First-principles data

| Compound | Space group | Case | Functional | Volume [Å³ per atom] |
|---|---|---|---|---|
| Al2GaN3 | #164 | at 4 GPa | SevenNet-0 (machine-learned potential) | 9 |
| AlGaP2 | #115 | - | GFN1-xTB (tight binding) | 22 |
| AgPtLu2 | #123 | - | GGA-PBEsol | 20 |
| MoP2 | Cmc21 | - | GGA-PBEsol | 14 |
| BiTi2Sc2Sb | #107 | - | GGA-PBEsol | 21 |
| InZnSr4 | #123 | - | MACE-MPA-0 (machine-learned potential) | 39 |
| EuIn2O4I | P4/mmm | - | r²SCAN | 18 |
| LiBaZnF6 | P312 | - | HSE | 15 |
| Zn2CdMg | #139 | - | DFT-LDA | 16 |
| AlCu2 | #164 | - | HSE | 13 |
| Cs2SrMnI4Br2 | I4/mmm | - | HSEsol | 41 |
| Ga2TeSe | #187 | -1.2% uniaxial strain along [11-20] | rVV10 | 28 |